DFT-r2SCAN predicts that cubic ZrPdCuAl (F-43m) has a plasma frequency of 3.85 eV, a rms Fermi velocity of 4.94 ×10⁵ m/s and a resistivity times mean free path of 17.1 ×10⁻¹⁶ Ω m².